Calculated properties

| crystal | system | theory | remark | result |
|---|---|---|---|---|
| the reaction CH3C(O)CHC(CH)O* → CH3C(O)CHC(C)O* + H* on Si-terminated CoSi2(111) | - | optB88-vdW//rev-vdW-DF2 | not checked against measurements; the surface itself rearranges | ΔE of reaction with adsorbates at infinite separation 0.28 eV |
| gas-phase ion-pair formation e⁻ + Sn(SiMe3)Cl3 → Sn(SiMe3)Cl2⁺ + Cl⁻ + e⁻ | - | ωB97M-V//ωB97X-D3(BJ) | not checked against measurements | thermodynamic threshold energy at 0 K 7.10 eV |
| the reaction Rh(acac)3* → Rh(acac)2* + acac* on Rh(111) precovered with 7.6 H per nm² | 1.57 nm² cell, acac: acetylacetonate | RPBE//rev-vdW-DF2 | no saddle, and the path may rise further; the reactant is unbound in this method, so this means little | energy barrier of the proposed pathway from the adsorbed reactant 1.18 eV |
| 4H-SiC | N_C–P_C center, 4H polytype, charge +1, spin 1/2, on the hexagonal site of C and the hexagonal site of C, about C1 symmetry, nucleus: C with 4 Si at 1.85 to 1.89 Å, 1.85 Å from the atom with the most spin | HSE06 | sensitive to the k-mesh | carbon-13 contact hyperfine coupling 56.2 MHz; axial component b of the carbon-13 hyperfine tensor (A∥ = a + 2b) 2.13 MHz; net unpaired spin inside the atomic Voronoi polyhedron 0.039 electrons; s contribution to the site's PAW-sphere spin magnetisation 0.008 electrons; PAW-sphere p spin population of the atom 0.008 electrons |